rev-vdW-DF2 predicts that the Al_Cu defect 4.1 Å below the Cu(111) surface (remark: this method missed its lab check on pure metals) has a ΔE_sub (Al from Al(s), Cu to Cu(s)) of -0.70 eV. PBEsol gives Mn at the (310)[001] Σ5 STGB of bcc Mo (1.27 solute atoms per nm²) (remark: the same calculation in r2SCAN missed its lab check) an E_seg at the most stable site (reference: most stable site in bulk Mo, negative = bound) of -0.32 eV. ωB97X-D3(BJ) predicts that the vapor-phase ligand metathesis of NbF5 with SiH2I2 giving NbF4I and SiH2FI has an activation entropy ΔS‡ at 298 K and 1 bar for the singlet pathway from isolated reactants of -170.5 J/(mol K) and a ZPE(TS) − ΣZPE(isolated reactants) for the singlet path of 3.1 kJ mol⁻¹. PBE0-D3(BJ)//ωB97X-D3(BJ) predicts that the gas-phase dissociative ionization e⁻ + Ga(C5Me5)Me → Ga(C5Me5)⁺ + CH3 + 2 e⁻ (remark: not checked against measurements; a structure keeps a stray imaginary mode) has a 0 K thermochemical threshold energy of 7.44 eV.